According to PET-OMAD-S (machine-learned potential), AlInHgTe$_{4}$ in #82 has an enthalpy of formation of -0.30 eV atom⁻¹.